## low-density a-InGaZnO4 model with ρ = 5.24 g·cm⁻³, Ga atom (bonded to 4 O; 2.79 Å from the defect) at an O vacancy with one H 2.5 Å away (charge -1; as H on metal; the missing O was bonded to 2 In and 2 Zn; the metals nearest to the vacant site are In at 1.7 Å, Zn at 1.8 Å, In at 2.1 Å, Zn at 2.3 Å and Ga at 3.4 Å)
HSE06 on r2SCAN geometries results
remark: such values missed their lab check; a learned potential made the glass; it may ionize in a larger cell; metals trap two of the electrons, and in HSE06 such forms are almost never as stable as charge +1
C_Q(⁷¹Ga): 15.8 MHz

## protonolysis reaction Si(CH3)3(OCH3)(g) + CH3OH(g) → Si(CH3)2(OCH3)2(g) + CH4(g)
r2SCAN-D4//ωB97X-D3(BJ) results
enthalpy of reaction at 298 K: -122.5 kJ mol⁻¹

## non-crystalline In-Zn oxide of metal composition In:Zn = 2:1, H atom (neighbours In at 1.97 Å (which has 5 O), In at 2.07 Å (4 O), In at 2.24 Å (3 O); nearest O at 2.53 and 2.64 Å) at an O vacancy holding one H (charge -1; as H on metal; the missing O was bonded to 3 In; nearest metals In at 1.7 Å, In at 2.3 Å, In at 2.5 Å, In at 3.0 Å and In at 3.0 Å)
LAK on r2SCAN geometries results
remark: such values missed their lab check, which had only other elements; a learned potential made the glass; the structure isn't a minimum in HSE06; it may ionize in a larger cell; metals trap two of the electrons, and in HSE06 such forms are almost never as stable as charge +1; the sign means little, as η is near 1
nuclear quadrupole coupling constant C_Q of ²H: 0.028 MHz
quadrupole asymmetry parameter η: 0.95

## a 6-layer stack of BN in Ab Bc Ca Ab Bc Ab stacking, sites lettered from the bottom, anions in capitals
LDA results
remark: not checked against measurements
separation of the closest atomic planes of layers 1 and 2 (numbered bottom to top): 3.228 Å
separation of the closest atomic planes of layers 2 and 3 (numbered bottom to top): 3.233 Å
separation of the closest atomic planes of layers 3 and 4 (numbered bottom to top): 3.233 Å
separation of the closest atomic planes of layers 4 and 5 (numbered bottom to top): 3.232 Å
separation of the closest atomic planes of layers 5 and 6 (numbered bottom to top): 3.227 Å

## a 4-atom Co cluster on β-Si3N4(10-10) with 4.5 NH2 and 4.5 NH per nm², unreacted with the surface
rev-vdW-DF2 results
remark: the same calculation in r2SCAN+rVV10 missed its lab check; may include a change of the surface itself; an atom lies within the surface; the flat form isn't level
energy of the heaped or upright form relative to the flat-lying form: 0.02 eV

## a Ge vacancy near the interface of HfO2/SiO2 on Si0.75Ge0.25(001) strained to Si, 7.3 Å into the Si0.75Ge0.25 from interface 4, the lower (001) face of Si0.75Ge0.25 against SiO2, at a site bonded to 1 Ge + 3 Si
HSE06 results
remark: one site in one model; the defect moves or rebonds away from this site; this method missed its lab check
isotropic HFCC (73Ge) of the atom with the largest spin population, charge state -1: -119.9 MHz

## rock-salt PbS, K_i center
r2SCAN+rVV10 with HSE06 band edges + a hydrogenic model with r2SCAN's band mass results
remark: a lower state may be missing; spin-orbit coupling matters here, and is left out; this method missed its lab check
E(+/0) - E_VBM: 0.80 eV
E_CBM - E(+/0): 0.00 eV

## α-cristobalite SiO2(101) terminated by 4.9 non-geminal single silanol groups per nm², reaction O-H* + Co(acac)3 → O-Co(acac)2* + Hacac (first ligand exchange), lateral cell area of 1.63 nm²
r2SCAN+rVV10 results
remark: not checked against measurements; a structure isn't fully relaxed
ΔE_rxn from the separated reactants to the separated products, at the most favourable site found: -0.04 eV